Simulation summary

According to r²SCAN ΔSCF on r²SCAN+rVV10 geometries, a C atom (bonded to 3 H and Al; one of 2 alike) of intact adsorbed AlMe2Cl on hydroxylated MgO(111) surface with 13.1 bridging OH groups per nm² (at a coverage of 1.09/nm²) (remark: not checked against measurements) has a ΔBE(C 1s) vs. C bonded to 3 H and Al in AlMe2Cl(g) of -3.37 eV, an initial-state part of the C 1s shift (relative to C bonded to 3 H and Al in gaseous AlMe2Cl) of -2.48 eV and a final-state (screening) part of the C 1s shift (relative to C bonded to 3 H and Al in gaseous AlMe2Cl) of -0.89 eV. According to r²SCAN+rVV10, initially bare m-ZrO₂(-111) after adsorption of 6.8 HBr/nm² (1.33 nm² supercell) (remark: a rebuilt layer, which a real surface needn't reach) has an initial-state mean Bader charge of the surface oxygen atoms that go on to bond 1 added H of -1.36 e, a mean atoms-in-molecules (AIM) Bader charge after the modification for surface O having 1 added H in its coordination shell of -1.35 e, a mean interatomic distance, prior to modification, along the O–Zr back bonds that stay intact, for surface O binding 1 added H of 2.212 Å and an average backbond length to Zr after the modification for surface O bound to 1 of the added H (intact backbonds only) of 2.248 Å. At the r2SCAN level, Hf₀.₅Zr₀.₅O₂, tetragonal, S.G. P42/nmc (in-plane lattice fixed to the polar phase's (111) plane at -1% biaxial strain, most stable orientation of this phase, one Hf₁₆Zr₁₆O₆₄ special quasirandom structure) (remark: not checked against measurements) shows a pseudocubic short-axis length of 5.063 Å, a second-longest pseudocubic lattice parameter of 5.065 Å and a largest of the three pseudocubic cell lengths of 5.218 Å. According to ωB97M-V/SMD//B3LYP-D4, water attack that cleaves the Ti–N bond of the oxidized titanium nitride surface model Ti(OH)₃-NHTi(OH)₃ in an aqueous medium (hydrolysis in pure water, 3 additional explicit water molecules) (remark: this method missed its lab check; includes the metal's uptake of water; the metal may hold too few waters; forms with a further bridge, which can be much lower, were left out) has a G(reactant complex) − G(separated reactants) at 25 °C of -15.3 kJ/mol, a ΔG‡ (Ti–N cleavage, 25 °C, vs. separated reactants) of 3.3 kJ/mol and a Gibbs free energy change from the separated reactants to the product complex at 25 °C of -52.4 kJ/mol. According to PBEsol (partly with r²SCAN force constants) + T-matrix and Boltzmann transport, Ti on B's site in zinc-blende BP [F-43m] (charge +1, Ti relaxed off the site, no free-carrier scattering, 1e20 defects/cm³) (remark: the same calculation in r2SCAN missed its lab check on dopants that give free carriers; from a small supercell, whose images affect the defect strongly) has an average phonon-defect relaxation rate 1/τ at 1.5 THz, mass mismatch only of 0.058 ns⁻¹, an average phonon-defect relaxation rate 1/τ at 2 THz, mass mismatch only of 0.20 ns⁻¹, an average phonon-defect relaxation rate 1/τ at 3 THz, mass mismatch only of 1.3 ns⁻¹, an average phonon-defect relaxation rate 1/τ at 4 THz, mass mismatch only of 6.2 ns⁻¹, an average phonon-defect relaxation rate 1/τ at 6 THz, mass mismatch only of 110 ns⁻¹ and an average phonon-defect relaxation rate 1/τ at 8 THz, mass mismatch only of 66 ns⁻¹. According to DLPNO-CCSD(T)/CBS//B3LYP-D4 plus ωB97M-V/SMD solvation, the reaction in water in which HO₂⁻ oxidizes the Ge-H bond of GeH₂(SiH₃)-H (a molecular model of SiGe) (3 additional explicit water molecules, 1 M etchant, single-step oxidation) (remark: this method missed its lab check) has a G(reactant complex) − G(separated reactants) at 25 °C of 33.7 kJ/mol, a Gibbs energy of activation Δ‡G at 25 °C referenced to the separated reactants (Ge–O and H–O bond making, Ge–H and O–O bond breaking) of 112.5 kJ/mol and a Gibbs free energy change from the separated reactants to the product complex at 25 °C of -342.3 kJ/mol. According to HSE06+rVV10 on r²SCAN+rVV10 geometries, single Rh atom on defective monolayer h-BN (divacancy, free-standing) (remark: the same calculation in r2SCAN+rVV10 missed its lab check) has a binding energy at the global-minimum site with respect to the free atom, positive if bound of 7.51 eV, a transition-state energy relative to the isolated atom, for passage through the sheet of -6.85 eV, a relative energy of the deepest site (zero: adatom on pristine sheet) of -6.56 eV and a transition-state energy for passing through the sheet, relative to an adatom on the pristine sheet of -5.90 eV. According to r²SCAN+rVV10, an unsupported (010) nanosheet comprising 2 cationic layers of m-Hf₀.₅Zr₀.₅O₂ (P21/c) (Hf/Zr/Hf/Zr plane sequence, bare faces) (remark: not checked against measurements; it may have no barrier to the lower form; only metastable) has an average bond length d_avg of O coordinated to 2 metal atoms at the surface with higher E_vac of 2.02 Å, an average Bader charge of O bonded to 2 cations at the surface with the higher vacuum level of -1.26 e, an average bond length d_avg of O coordinated to 3 metal atoms at the surface with higher E_vac of 2.14 Å and an average Bader charge of O bonded to 3 cations at the surface with the higher vacuum level of -1.33 e. According to r²SCAN on an unrelaxed geometry taken from a crystal, gaseous Cu(C8H5F3NO)2 (C8H5F3NO has SMILES [O-]C(=Cc1ccccn1)C(F)(F)F) (from the crystal with space group P-1, 2 formula units per primitive cell) has an energy of the S = 3/2 state relative to the S = 1/2 state of 250 kJ/mol. According to ωB97M-V/C-PCM//B3LYP-D4, the aqueous cleavage of the Si-O bond of Si(OH)3-OSiH3 (a cluster model of SiO2) by acetic acid (3 further explicit waters, etchant at 1 mol/L, associative path) (remark: this method missed its lab check; in ωB97M-V/SMD it lies below a neighboring minimum, so is no barrier from that side) has a Gibbs free energy of TS2 (Si–O bond cleavage with H transfer) relative to the separated reactants at 25 °C of 75.4 kJ/mol. According to rev-vdW-DF2//r²SCAN+rVV10, the etch step (*Si)2SiBr2 + HBr(g) → (*Si)SiBr3 + *SiH (HBr breaking the Si-Si back bond; once the site has reacted with 1 HBr) on Br-terminated Si(111) with one Br per top-layer Si atom (1.15 nm² supercell) (remark: not checked against measurements; includes the strain of a crowded layer; other bonds change too) has a reaction energy relative to the separated reactants of -1.63 eV. According to r2SCAN, an O atom (bonded to 4 Zn; 3.60 Å from the defect) at an O vacancy holding one H (charge +1; as H on metal; the missing O was bonded to 1 Ga and 2 Zn; nearest metals Ga at 1.9 Å, Zn at 2.0 Å, Zn at 2.6 Å, Zn at 2.8 Å and Zn at 2.9 Å) in Ga-Zn-O in the amorphous phase (Ga:Zn at. ratio 1:5) (remark: such values missed their lab check; a learned potential made the glass; includes a lasting rearrangement of the glass; the sign means little, as η is near 1) has a NQCC C_Q for ¹⁷O of 1.96 MHz and an electric-field-gradient (EFG) asymmetry η of 0.97. At the r²SCAN+rVV10 level, the etch step (*NH)(*O)2SiF + HF(g) → (*NH)(*O)SiF2 + *OH (HF breaking the Si-O back bond; NH in place of one of the site's O neighbours) on hydroxylated α-cristobalite SiO₂(101) (4.9 OH/nm², single silanols) (cell area 1.63 nm²) shows a pre-reaction highest occupied energy level of the slab with respect to vacuum of -7.45 eV, an E_LUMO (slab, before reaction, vs. vacuum) of -1.46 eV and an outward dipole moment of the cell with the products adsorbed, relative to the unreacted surface of 0.26 e Å. At the r2SCAN level, Ru [P6₃/mmc] (remark: not checked against measurements) shows a Ru Frenkel defect formation energy per pair, non-interacting limit of 11.03 eV. At the PBE0-D3(BJ) on r²SCAN+rVV10 geometries level, the reaction Si-O + HBr → Si-Br + H-O of one molecule with one Si-O bond in phosphosilicate glass (PSG) with P:Si = 1:8 (Si₃₂P₄O₇₄ model) (for one representative 1.61 Å Si–O bond, attacked Si coordinated by 4 O, leaving O by 2 Si, Si–O–Si angle 162°) (remark: not checked against measurements; the glass is a bond-switching model) shows a pre-reactive complex energy relative to the separated reactants (free molecule and empty glass) of -0.39 eV. At the optB88-vdW//rev-vdW-DF2 level, Al(hfac)(CH3) adsorbed on Cu(111) (hfac: hexafluoroacetylacetonate) (remark: the same calculation in rev-vdW-DF2 missed its lab check) shows a formation energy relative to Al(s), CH₄(g), H₂O(g), HF(g) and H₂(g) of 6.96 eV. According to r2SCAN, an O atom (bonded to 4 In; 3.29 Å from the defect) at an O vacancy holding one H (charge +1; as H on metal; the missing O was bonded to 2 In and 1 Zn; nearest metals In at 1.9 Å, In at 2.2 Å, Zn at 3.0 Å, Ga at 3.2 Å and In at 3.7 Å) in amorphous In-Ga-Zn oxide (In:Ga:Zn = 3:1:1) (remark: not checked against measurements; a learned potential made the glass; includes a lasting rearrangement of the glass; without the cell's charged background, about 0.2 eV higher per unit of positive charge; with the core hole its sign may differ) has an initial-state O 1s core-level binding energy shift relative to the O average in the defect-free film of 0.17 eV and an initial-state ΔBE(O 1s) vs. the same atom without the defect of 0.01 eV. According to r2SCAN, a free-standing 0.57 nm thick (110) film of CuAl₂ [I4/mcm] (5 atomic layers, Al termination on both faces, as-cut d12 = 1.35 Å to the subsurface Al layer, ordered N overlayer on the top face, coverage 4.9 atoms nm⁻²) has a density of states at the Fermi energy per conductor atom of 0.545 states/(eV atom). According to LDA, rutile-type TiO₂ with 2 substitutional Y on the Ti sublattice and 1 vacancy on the O sublattice per 8-formula-unit cell (coherent (110) epitaxy on MoO₂, most stable of the configurations tested, C2, ideal rutile setting with a ≤ b, single-domain state at 0 K, strain held fixed) (remark: the same calculation in r2SCAN+rVV10 missed its lab check; the rutile cell is partly reconstructed; functionals give different space groups; for one orientation of the dopants; r2SCAN+rVV10 missed a lab check of how strain shifts anatase's soft mode; undoped rutile TiO2 comes out much too soft) has a change in out-of-plane polarization from 0 to 1 MV/cm, for the softer sign of the field of 0.81 μC/cm² and an energy stored per unit volume at a through-thickness field of 1 MV/cm of the softer polarity of 0.41 J/cm³. According to B3LYP-D4/C-PCM with no outer waters, the [Ge(C₂H₄NO₂)(OH)₄]⁻ anion in water (octahedral, singlet, ligand bound by 1 amine N and 1 carboxyl O; ligand, in any protonation state: glycinate) has a bond length r(O-H) at the H bearing the most positive charge of 0.968 Å, a ZPE correction of 325.7 kJ/mol and a coordination number of Ge of 6. At the r²SCAN+rVV10 level, pseudomorphic Ag on Rh(111) (3 monolayers) (remark: the slab's magnetism may be an artefact) shows a work function of 4.82 eV, a shortest distance between the first layer and substrate Rh atoms of 2.84 Å, a Bader charge per atom in the first layer of 0.03 e, a magnitude of the topmost atomic layer's Hirshfeld magnetic moment per atom (spin only) of 0.00 Bohr magnetons and a surface-layer d-band centre with respect to the Fermi level of -4.65 eV. According to HSE06 on r²SCAN+rVV10 geometries, sphalerite-type GaN with Sc occupying 12.5% of the cation sublattice (fully relaxed Ga₄₂Sc₆N₄₈ supercell, one special quasi-random structure) (remark: this method missed its lab check) has a calculated bandgap (counting any defect levels) of 3.39 eV. According to ωB97M-V with measured sublimation enthalpies and rev-vdW-DF2's formation energy of the solid, the reaction Ir(acac)3(g) + AlH3(N(CH3)3)(g) → IrAl(s) + 6 C2H4(g) + 3 HCHO(g) + HCN(g) + 2 CO(g) + H2O(g) (acac: acetylacetonate) (remark: this method missed its lab check) has a ΔrH(298 K) of 6.43 eV. At the HISS level, Fe on the Ga site (FeGa) in β-Ga₂O₃ (at the Ga site with 6 O neighbors (average distance 2.00 Å), spin moment 4 μB in the +1 charge state and 5 μB in the 0 charge state) (remark: the spin is unsure; such values missed their lab check) shows a photon energy of vertical emission on electron capture at charge +1, if radiative of 3.29 eV. According to r²SCAN ΔSCF, a Zn atom (neighbours O at 1.90, 1.93 and 2.08 Å; H at 1.68 Å; nearest metal Ga at 3.05 Å; 1.68 Å from the defect) at an O vacancy holding one H (charge -1; as H on metal; the missing O was bonded to 2 Ga and 2 Zn; nearest metals Ga at 1.3 Å, Zn at 1.8 Å, Zn at 2.0 Å, Zn at 3.1 Å and Ga at 3.6 Å) in amorphous mixed oxide of indium, gallium and zinc in the atomic proportions 1:3:6 (remark: not checked against measurements; a learned potential made the glass; metals trap two of the electrons, and in HSE06 such forms are almost never as stable as charge +1; includes a lasting rearrangement of the glass; without the cell's charged background, about 0.2 eV higher per unit of positive charge) has a Zn 2p XPS binding energy shift vs. the mean over Zn atoms in the defect-free film of -0.31 eV. According to PBE0-D3(BJ)//ωB97X-D3(BJ), the product complex of the gas-phase ligand exchange MoBr4 + AlH(CH3)2 → MoHBr3 + Al(CH3)2Br (triplet) (remark: not checked against measurements) has an enthalpy change from the free reactants at 298 K of -133.3 kJ/mol. At the r²SCAN ΔSCF on r²SCAN+rVV10 geometries level, an F atom (bonded to 2 Ti of the surface) of reacted MoF6 (split into F5MoO (with O from the slab, on Ti) and F (on Ti)) on hydroxylated anatase TiO2(001), with 4.7 terminal OH per nm² (coverage 0.78 per nm²) (remark: not checked against measurements; the real surface's full reconstruction is left out; other products may be lower) shows a F 1s binding energy minus that of F bonded to Mo in gaseous MoF₆ of -2.76 eV, a F 1s BE shift, initial-state part (reference: F bonded to Mo in gas-phase MoF₆) of -1.48 eV and a F 1s BE shift due to final-state effects, referenced to F bound to Mo in MoF₆ vapor of -1.28 eV. According to ωB97M-V/SMD//B3LYP-D4, the second transition state in the aqueous cleavage of the Si-Cl bond of SiCl3-Cl by acid hydrolysis with H3O⁺ (3 further explicit waters, etchant at 1 mol/L, associative path; at this point: Si-Cl breaks and 2 H transfers) has a Wiberg bond order between the central Si and the leaving Cl of 0.56, an IAO atomic charge at the Si centre of 1.28 e and an IAO charge on the leaving Cl of -0.49 e. At the transition-state theory on rev-vdW-DF2 on r²SCAN+rVV10 geometries level, one H2 molecule in hydrogenated amorphous silicon carbonitride (SiCN:H) with 39% H (modelled as Si36N22C28H54) (remark: not checked against measurements; the glass is a bond-switching model; uncertain by an order of magnitude or more; a real film may be far more permeable; in some cells what the saddle joins is unconfirmed, or the top is approximate, as no saddle converged) shows a decadic logarithm of the gas permeability coefficient in mol/(m s Pa), low-concentration limit, 25 °C, median of 5 model cells of -16.5, a decadic logarithm of the gas permeability coefficient in mol/(m s Pa), low-concentration limit, 200 °C, median of 5 model cells of -15.1 and a decadic logarithm of the gas permeability coefficient in mol/(m s Pa), low-concentration limit, 400 °C, median of 5 model cells of -14.3. At the PBE0-D3(BJ)//ωB97X-D3(BJ) level, the gas-phase dissociative ionization e⁻ + W(OMe) → W⁺ + OCH3 + 2 e⁻ (remark: not checked against measurements; a ground state's spin is unsure) shows a thermochemical threshold at 0 K of 11.36 eV. At the PBEsol level, the band of the skeletal bend at Mo bonded to Cl and four O (mixed with the Zn-O stretch of OH bonded to Mo and Zn; the lower in wavenumber of 2 such; one mode per cell) at the reacting site after the step O-H* + MoO2Cl2 → O-MoO2Cl* + HCl on hydroxyl-covered wurtzite-type ZnO(0001) with 5.6 bridged OH groups per nm² (1.1 nm² surface cell) (remark: not checked against measurements; the slab has an unscreened polarization field; the product may have lower forms) shows a per-cell infrared absorption intensity for light polarized normal to the surface of 4.1 km/mol. According to RPBE//rev-vdW-DF2, HBr adsorbed on Mo(110) precovered with 6.2 Br per nm² (1.12 nm² cell) (remark: the same calculation in rev-vdW-DF2 missed its lab check on clean surfaces) has an adsorption energy E_ads (negative = bound) of 0.21 eV and a coverage-induced change in adsorption energy from the clean surface (positive if weaker) of 0.17 eV.